| crystal | case | method | remark | result |
|---|---|---|---|---|
| Cu(111) (clean surface) | reaction RuO4 → RuO4* (between the inhibitors) at a full inhibitor layer of trichloro(propyl)silane (bound by Si(nPr)Cl3 → SiC3H7Cl2* + Cl*; 2.0 per nm²), 1.48 nm² cell, gas at 10 Pa | transition-state theory on optB88-vdW//r2SCAN+rVV10 | not checked against measurements; from a constrained structure, not a true saddle; the inhibitors move aside, over an unknown barrier; the top may be a constrained point on the way into the layer; with estimated vibrations | log10(net TOF / s⁻¹) at 150 °C, without competing reactions 3.8; log10(net TOF / s⁻¹) at 250 °C, without competing reactions 3.3; log10(net TOF / s⁻¹) at 350 °C, without competing reactions 2.9 |
| amorphous SiO2 surface with an OH density of 4.1 nm⁻² | reaction O-H* + MoCl5 → O-MoCl4* + HCl at a full inhibitor layer of ethanol (bound by EtOH + OH* → C2H5O* + H2O; 3.4 per nm²), 1.45 nm² cell, gas at 10 Pa | transition-state theory on rev-vdW-DF2//r2SCAN+rVV10 | not checked against measurements; one patch of a glass that a learned potential made; other bonds change too; the slab has a lower form; with estimated vibrations | log10(net TOF / s⁻¹) at 250 °C, without competing reactions -13.0; log10(net TOF / s⁻¹) at 400 °C, without competing reactions -10.2; log10(net TOF / s⁻¹) at 550 °C, without competing reactions -8.4 |
| a-Si3N4 slab terminated by NH2 (4.3 nm⁻²) and NH (4.3 nm⁻²) | reaction N-H* + MoO2Cl2 → N-MoO2Cl* + HCl at a full inhibitor layer of pivalic acid (bound by tBuCOOH + NH2* → C5H9O2* + NH3; 3.4 per nm²), 1.16 nm² cell, gas at 10 Pa | transition-state theory on HSE06-D3(BJ)//r2SCAN+rVV10 | not checked against measurements; from a constrained structure, not a true saddle; its edge-sharing tetrahedra may be unusually reactive; one patch of a glass that a learned potential made; the final products' energy is unknown; the slab has a lower form; with estimated vibrations | log10(net TOF / s⁻¹) at 250 °C, without competing reactions -30.0; log10(net TOF / s⁻¹) at 400 °C, without competing reactions -23.3; log10(net TOF / s⁻¹) at 550 °C, without competing reactions -19.1 |
| W(110) (clean surface) | reaction MoCp2H2 → MoH(C5H5)2* + H* (MoCp2H2 = bis(cyclopentadienyl)dihydridomolybdenum) at a full inhibitor layer of acetylacetone (enol) (bound by Hacac → C5H7O2* + ½ H2; 2.7 per nm²), less one molecule per cell,, 1.48 nm² cell, gas at 10 Pa | transition-state theory on rev-vdW-DF2//r2SCAN+rVV10 | not checked against measurements; an unconfirmed saddle; assumes that the H is carried off; with estimated vibrations | log10(net TOF / s⁻¹) at 150 °C, without competing reactions 4.2; log10(net TOF / s⁻¹) at 250 °C, without competing reactions 4.2; log10(net TOF / s⁻¹) at 350 °C, without competing reactions 4.1 |
| Ru(0001) (clean surface) | reaction HfCp(NMe2)3 → C11H22HfN3* + H* (by C-H scission; HfCp(NMe2)3 = (cyclopentadienyl)tris(dimethylamido)hafnium) at a full inhibitor layer of ethanol (bound by EtOH → C2H5O* + ½ H2; 5.7 per nm²), 1.57 nm² cell, gas at 10 Pa | transition-state theory on rev-vdW-DF2//r2SCAN+rVV10 | not checked against measurements; a product has no bond to the surface, and might desorb; an unconfirmed saddle; assumes that the H is carried off; the inhibitors move aside, over an unknown barrier; with estimated vibrations | log10(net TOF / s⁻¹) at 150 °C, without competing reactions -20.5; log10(net TOF / s⁻¹) at 250 °C, without competing reactions -18.0; log10(net TOF / s⁻¹) at 350 °C, without competing reactions -16.2 |
| amorphous HfO2 surface with an OH density of 6.7 nm⁻² | reaction O-H* + HfCl4 → O-HfCl3* + HCl at a full inhibitor layer of hexanethiol (bound by HexSH + OH* → C6H13S* + H2O; 4.2 per nm²), 1.19 nm² cell, gas at 10 Pa | transition-state theory on ωB97M-V//r2SCAN+rVV10 | not checked against measurements; from a constrained structure, not a true saddle; one patch of a glass that a learned potential made; the separated products may be too high; the true top may be higher; with estimated vibrations | log10(net TOF / s⁻¹) at 150 °C, without competing reactions -4.7; log10(net TOF / s⁻¹) at 250 °C, without competing reactions -4.0; log10(net TOF / s⁻¹) at 350 °C, without competing reactions -3.6 |
| clean a-Al2O3 surface | reaction Ru(EtCp)2 → Ru(EtCp)* + EtCp* (Ru(EtCp)2 = bis(ethylcyclopentadienyl)ruthenium), 1.11 nm² cell, gas at 10 Pa | transition-state theory on rev-vdW-DF2//r2SCAN+rVV10 | this method missed its lab check on sticking probabilities; includes a rearrangement of the surface; one patch of a glass that a learned potential made; the product can fall back, so it assumes a further step that takes 1 s; the saddle covers only part of the step | log10(net TOF / s⁻¹) at 150 °C, without competing reactions -20.4; log10(net TOF / s⁻¹) at 250 °C, without competing reactions -17.0; log10(net TOF / s⁻¹) at 350 °C, without competing reactions -16.4; log10(net TOF / s⁻¹) at 450 °C, without competing reactions -16.0 |
| clean TiN(100) surface | reaction [C5H7O2]* + RuCp2 → C5H5* + [C5H7O2]Ru(C5H5)* (RuCp2 = bis(cyclopentadienyl)ruthenium) at a full inhibitor layer of acetylacetone (enol) (bound by Hacac → C5H7O2* + ½ H2; 3.4 per nm²), 1.78 nm² cell, gas at 10 Pa | transition-state theory on r2SCAN+rVV10 | not checked against measurements; from a constrained structure, not a true saddle; the final products' energy is unknown; with estimated vibrations | log10(net TOF / s⁻¹) at 150 °C, without competing reactions -64.5; log10(net TOF / s⁻¹) at 250 °C, without competing reactions -52.1; log10(net TOF / s⁻¹) at 350 °C, without competing reactions -43.6 |
| 2×1-reconstructed Si(100) with both atoms of each dimer terminated by one H apiece | reaction AcOH → C2H4O2* (in which the surface's Si-Si bond parts; AcOH = acetic acid), 1.18 nm² cell, gas at 10 Pa | transition-state theory on ωB97M-V//r2SCAN+rVV10 | r2SCAN+rVV10 missed its lab check on sticking probabilities; with estimated vibrations | log10(net TOF / s⁻¹) at 150 °C, without competing reactions -15.3; log10(net TOF / s⁻¹) at 250 °C, without competing reactions -12.3; log10(net TOF / s⁻¹) at 350 °C, without competing reactions -10.3; log10(net TOF / s⁻¹) at 450 °C, without competing reactions -8.8 |
| Mo(110) (clean surface) | reaction Mo(NtBu)2(NMe2)2 → Mo(NtBu)2(NMe2)* + NMe2* (Mo(NtBu)2(NMe2)2 = bis(tert-butylimido)bis(dimethylamido)molybdenum) at a full inhibitor layer of butanal (bound by butanal → C4H7O* + ½ H2; 5.9 per nm²), less one molecule per cell,, 1.54 nm² cell, gas at 10 Pa | transition-state theory on optB88-vdW//r2SCAN+rVV10 | not checked against measurements; a structure isn't fully relaxed; from a constrained structure, not a true saddle; the final products' energy is unknown; with estimated vibrations | log10(net TOF / s⁻¹) at 150 °C, without competing reactions -55.3; log10(net TOF / s⁻¹) at 250 °C, without competing reactions -46.1; log10(net TOF / s⁻¹) at 350 °C, without competing reactions -39.9 |